Simulation summary

- diamond cubic Si (Fd-3m), interstitial Si, charge -1, spin 1/2, about C2v symmetry, nucleus: Si with 4 Si at 2.35 to 2.37 Å, 2.95 Å from the atom with the most spin, mean of 4 alike: DD-PBE0 on HSE06 geometries (remark: probably depends on the cell's size; sensitive to the k-mesh) net spin within the atom's Voronoi cell 0.028 electrons
- monoclinic hafnium oxide (P21/c), aluminum-on-hafnium substitution, charge +1, spin 1, about C1 symmetry, nucleus: O with 3 Hf at 2.03 to 2.18 Å, 2.71 Å from the atom with the most spin: r2SCAN on HSE06 geometries (remark: a lower, rearranged state exists) net spin within the atom's Voronoi cell 0.071 electrons
- 4H-silicon carbide (P63mc), oxygen–boron defect pair (O_C–B_C), 4H polytype, charge 0, spin 1/2, on the hexagonal site of C and the quasi-cubic site of C, about Cs symmetry, nucleus: Si with 4 C at 1.88 to 1.89 Å, 2.91 Å from the atom with the most spin: DD-PBE0 on HSE06 geometries net spin within the atom's Voronoi cell 0.030 electrons